Simulation summary

crystal, space group, case, functional, remark, enthalpy of formation [eV atom⁻¹], experiment
ordered Cd0.5Zn0.5O, "Pmc21, orthorhombic", -, r2SCAN+D3(BJ), doubtful: it includes the strain energy of another functional's geometry, -1.37, -
spinel Y2MgS4, Fd-3m, -, PET-OMat-S+D3(BJ) (machine-learned potential), -, -2.03, -
Hf3AlN, "Cmcm, orthorhombic", -, RPBE, doubtful: it includes the strain energy of another functional's geometry, -0.93, -
Sc2In2AlN5, "Imm2, orthorhombic", -, LDA, doubtful: it includes the strain energy of another functional's geometry, -1.12, -
Cd8Te6SeS, "F-43m, cubic", -, GGA-PBEsol, -, -0.41, -
RbYCdAs2, "Cmc21, orthorhombic", -, GGA-PBE, doubtful: it includes the strain energy of another functional's geometry, -0.69, -
Cr3CoS4Br4, -, atomically thin sheet, GGA-PBEsol, doubtful: it includes the strain energy of another functional's geometry, -0.70, -
WMoGeSi3, Amm2, -, r2SCAN+rVV10, doubtful: it includes the strain energy of another functional's geometry, -0.29, -
SrAg2O2, "I41/amd, tetragonal", -, GGA-PBE, doubtful: it includes the strain energy of another functional's geometry, -1.11, -
ZnGeN2, "R-3m, rhombohedral", -, PET-OMAD-S (machine-learned potential), -, 0.04, -
W5Re2, "C2/m, monoclinic", -, PET-OMat-S (machine-learned potential), -, 0.07, -
marcasite FeTe2, "Pnnm, orthorhombic", -, RPBE, doubtful: it includes the strain energy of another functional's geometry, -0.08, formation enthalpy -0.249 eV/atom (298 K)
GeTe, "Pnma, orthorhombic", -, GGA-PBE, -, -0.08, GeTe (R3m): formation enthalpy -7.8 kcal/mol (298 K)
rock-salt RbCl, "Fm-3m, cubic", -, PET-OMat-S+D3(BJ) (machine-learned potential), -, -2.21, "formation enthalpy -430.4 kJ/mol, or -2.23 eV/atom (rock-salt, 298 K)"
Ta2Co, "I4/mcm, tetragonal", -, revPBE, doubtful: it includes the strain energy of another functional's geometry, -0.23, -
berndtite (SnS2), "P-3m1, trigonal", -, r2SCAN+rVV10, doubtful: it includes the strain energy of another functional's geometry, -0.58, "formation enthalpy -153.6 kJ/mol (hexagonal, 298.15 K)"